Crystal, System, Method, Remark, ¹⁴N isotropic hyperfine coupling constant [MHz], ¹⁴N dipolar HFCC A_dip (A∥ = A_iso + 2A_dip) [MHz], Quadrupolar coupling constant C_Q for nitrogen-14 [MHz], net spin within the atom's Voronoi cell [electrons]
β-silicon nitride, "substitutional Sb impurity at the Si site, charge 0, spin 1/2, about Cs symmetry, nucleus: N with 3 Si at 1.71 to 1.74 Å, 4.54 Å from the atom with the most spin, mean of 2 alike", DD-PBE0 on HSE06 geometries, this charge is never the stable one, 4.88, 0.42, -2.08, 0.009